Computed values

gas-phase bond fission of TeH(SH) yielding Te(SH) + H
functional: B2GP-PLYP-D3(BJ)//ωB97X-D3(BJ)
remark: not checked against measurements
bond dissociation energy at 0 K: 2.47 eV

gas-phase bond fission of SiHCl₂I yielding SiHCl₂ + I
functional: PBE0-D3(BJ)//ωB97X-D3(BJ)
remark: not checked against measurements
bond dissociation energy at 0 K: 3.11 eV

the gas-phase dissociation C2F5CN → CF3CFCN + F, parent molecule: pentafluoropropionitrile
functional: B2GP-PLYP-D3(BJ)//ωB97X-D3(BJ)
remark: not checked against measurements
bond dissociation energy at 0 K: 4.49 eV

gas-phase bond fission of SnCl₂Br yielding SnCl₂ + Br
functional: PBE0-D3(BJ)//ωB97X-D3(BJ)
remark: not checked against measurements
bond dissociation energy at 0 K: 1.44 eV

the gas-phase dissociation MnCl(CO) → Mn(CO) + Cl
functional: CCSD(T)//ωB97X-D3(BJ)
remark: not checked against measurements; spin-contaminated; a ligand is only loosely held, with no true bond
bond dissociation energy at 0 K: 3.83 eV

gas-phase bond fission of N₂H yielding N₂ + H, parent molecule: diazenyl radical
functional: ωB97M-V//ωB97X-D3(BJ)
remark: not checked against measurements; the neutral has a lower form
bond dissociation energy at 0 K: -0.29 eV

the gas-phase dissociation Ga(NH2) → Ga + NH2
functional: PBE0-D3(BJ)//ωB97X-D3(BJ)
remark: not checked against measurements
bond dissociation energy at 0 K: 3.58 eV

gas-phase dissociation HCOOMe → O2CH + CH3, parent molecule: methyl formate
functional: CCSD(T)//ωB97X-D3(BJ)
remark: not checked against measurements
bond dissociation energy at 0 K: 3.89 eV

the gas-phase dissociation TaCl4(dmae) → TaCl3(dmae) + Cl, dmae: 2-dimethylaminoethoxo
functional: r2SCAN-D4//ωB97X-D3(BJ)
remark: not checked against measurements
bond dissociation energy at 0 K: 4.10 eV

gas-phase dissociation InMe2(NH2) → InMe2 + NH2
functional: B2GP-PLYP-D3(BJ)//ωB97X-D3(BJ)
remark: not checked against measurements
bond dissociation energy at 0 K: 3.25 eV

cleavage of the CuF–NH₂ bond in gas-phase CuF(NH₂)
functional: PBE0-D3(BJ)//ωB97X-D3(BJ)
remark: not checked against measurements; the double hybrid and the other functionals disagree
bond dissociation energy at 0 K: 2.73 eV

gas-phase dissociation MoMeF5 → MoMeF4 + F
functional: PBE0-D3(BJ)//ωB97X-D3(BJ)
remark: not checked against measurements
bond dissociation energy at 0 K: 3.13 eV

dissociation of gaseous InBr into In and Br atoms
functional: B2GP-PLYP-D3(BJ)//ωB97X-D3(BJ)
remark: not checked against measurements
bond dissociation energy at 0 K: 3.91 eV

gas-phase bond fission of CHFClBr yielding CHFBr + Cl
functional: r2SCAN-D4//ωB97X-D3(BJ)
remark: not checked against measurements
bond dissociation energy at 0 K: 3.31 eV

gas-phase dissociation InMe2(NSi2H6) → InMe2 + NSi2H6
functional: ωB97M-V//ωB97X-D3(BJ)
remark: not checked against measurements
bond dissociation energy at 0 K: 3.71 eV

the gas-phase dissociation i-C3F7OCH3 → CH3OCFCF3 + CF3, parent molecule: heptafluoroisopropyl methyl ether
functional: ωB97M-V//ωB97X-D3(BJ)
remark: not checked against measurements
bond dissociation energy at 0 K: 3.83 eV

cleavage of the CH₂F–CHF bond in gas-phase CH₂FCHF, parent molecule: 1,2-difluoroethyl radical
functional: CCSD(T)//ωB97X-D3(BJ)
remark: not checked against measurements
bond dissociation energy at 0 K: 3.69 eV

gas-phase dissociation BMe2(iPr) → BMe(iPr) + CH3
functional: B2GP-PLYP-D3(BJ)//ωB97X-D3(BJ)
remark: not checked against measurements
bond dissociation energy at 0 K: 4.32 eV

gas-phase dissociation OSiMe3 → SiMe3 + O, parent molecule: trimethylsiloxyl radical
functional: B2GP-PLYP-D3(BJ)//ωB97X-D3(BJ)
remark: not checked against measurements
bond dissociation energy at 0 K: 4.85 eV

gas-phase bond fission of RuI₄ yielding RuI₃ + I
functional: r2SCAN-D4//ωB97X-D3(BJ)
remark: not checked against measurements; includes a large, rough spin-orbit shift
bond dissociation energy at 0 K: 1.85 eV

gas-phase bond fission of HOCl yielding OH + Cl
functional: r2SCAN-D4//ωB97X-D3(BJ)
remark: not checked against measurements
bond dissociation energy at 0 K: 2.28 eV

cleavage of the FeBr(CO)–CO bond in gas-phase FeBr(CO)₂
functional: PBE0-D3(BJ)//ωB97X-D3(BJ)
remark: not checked against measurements; a ground state's spin is unsure
bond dissociation energy at 0 K: 0.85 eV

cleavage of the NH₂–CH₂ bond in gas-phase CH₂NH₂, parent molecule: aminomethyl radical
functional: ωB97M-V//ωB97X-D3(BJ)
remark: not checked against measurements
bond dissociation energy at 0 K: 4.40 eV

gas-phase bond fission of Zr(SiCl₃)Cl₃ yielding Zr(SiCl₃)Cl₂ + Cl
functional: PBE0-D3(BJ)//ωB97X-D3(BJ)
remark: not checked against measurements
bond dissociation energy at 0 K: 4.53 eV

cleavage of the GeH₃–SiH₃ bond in gas-phase GeH₃(SiH₃)
functional: r2SCAN-D4//ωB97X-D3(BJ)
remark: not checked against measurements
bond dissociation energy at 0 K: 2.93 eV

the gas-phase dissociation MoCl(NCMe) → Mo(NCMe) + Cl, NCMe: acetonitrile
functional: CCSD(T)//ωB97X-D3(BJ)
remark: not checked against measurements; a ground state's spin is unsure
bond dissociation energy at 0 K: 4.53 eV

cleavage of the SnH(OH)–OH bond in gas-phase SnH(OH)₂
functional: ωB97M-V//ωB97X-D3(BJ)
remark: not checked against measurements
bond dissociation energy at 0 K: 2.36 eV

gas-phase bond fission of PS₂ yielding PS + S
functional: B2GP-PLYP-D3(BJ)//ωB97X-D3(BJ)
remark: not checked against measurements
bond dissociation energy at 0 K: 3.15 eV

gas-phase bond fission of CFBr₂ yielding CBr₂ + F
functional: B2GP-PLYP-D3(BJ)//ωB97X-D3(BJ)
remark: not checked against measurements
bond dissociation energy at 0 K: 4.23 eV

gas-phase dissociation i-C3F7CN → CF3CF(CF2)CN + F, parent molecule: heptafluoroisobutyronitrile
functional: B2GP-PLYP-D3(BJ)//ωB97X-D3(BJ)
remark: not checked against measurements
bond dissociation energy at 0 K: 5.17 eV

gas-phase bond fission of LuF₃ yielding LuF₂ + F
functional: ωB97M-V//ωB97X-D3(BJ)
remark: not checked against measurements
bond dissociation energy at 0 K: 6.49 eV

gas-phase dissociation Zr(NEt2)4 → Zr(NEt2)3 + NEt2
functional: r2SCAN-D4//ωB97X-D3(BJ)
remark: not checked against measurements
bond dissociation energy at 0 K: 3.46 eV